Calculated properties

When H diffusion along the Σ5(210)[001] STGB in fcc Cu is calculated with RPBE (remark: the same calculation in r2SCAN missed its lab check), the excess energy of H on a substitutional site over the most favorable H configuration there is 0.22 eV and the energy of H in the interstitial position above its ground-state configuration there is 0.00 eV. When H diffusion along the coincidence interface of Mo(110) with two sheets of graphene (surface cell ratio 16:22, relative rotation 6.2°, residual graphene strain -0.1% / -2.6%) is calculated with r2SCAN+rVV10 (remark: the same calculation in r2SCAN missed its lab check; an idealized interface), the excess energy of H on a substitutional site over the most favorable H configuration there is 1.14 eV and the energy of H in the interstitial position above its ground-state configuration there is 0.00 eV.